Computed values

Formula & Symmetry & System & Functional & Remark & Result \\
\hline
Y4TlS2 & Cmcm & - & r2SCAN, with independent particles & - & film's extinction coefficient k at 365 nm 1.81; film's refractive index n at 365 nm 2.01 \\
intermetallic Y3IrGa3 & Cmcm & - & r2SCAN & the magnetic order is undecided & largest atomic moment 0.06 μB; magnetisation 0.03 T; size of the spin polarisation at Fermi level 30 %; lead of parallel spins over the best other order 2 meV per magnetic atom \\
cobalt gallium germanide (Co2Ga2Ge) & P-3m1 & - & r2SCAN & - & shear modulus 82 GPa; Young's modulus 210 GPa \\
copper zinc indium sulfide (Cu2ZnIn2S5) & C2221 & temperature: 300 & r2SCAN & - & lattice thermal conductivity along c at 300 K by the Boltzmann equation in r2SCAN 7.58 W/(m K) \\